Computed values

1. gamma-MnP4: r2SCAN with spin–orbit coupling (remark: The undoped crystal's own electrons and holes change the coefficient by 10 μV/K or more up to 10¹⁸ per cm³ at 600 K and up to 10¹⁹ at 900 K, and the second set's often at heavier doping and lower temperature too. Those values hang on the gap, and on giving electrons and holes the same relaxation time. r2SCAN usually makes a gap too narrow. HSE06 gives these bands a gap of 1.70 eV) σ/τ in the direction of maximum conductivity at zero doping and T = 600 K 0.0096 ×10¹⁸ per Ω m s, σ/τ in the direction of maximum conductivity at zero doping and T = 900 K 0.17 ×10¹⁸ per Ω m s, σ/τ (no doping, second principal direction, T = 600 K) 0.0083 ×10¹⁸ per Ω m s, σ/τ (no doping, second principal direction, T = 900 K) 0.14 ×10¹⁸ per Ω m s, undoped σ/τ along the least conducting axis at 600 K 0.0052 ×10¹⁸ per Ω m s, undoped σ/τ along the least conducting axis at 900 K 0.085 ×10¹⁸ per Ω m s
2. BiMgO3 (space group P2_1/c, #14): r2SCAN with spin–orbit coupling undoped electrical conductivity over relaxation time at 900 K 0.00077 ×10¹⁸ per Ω m s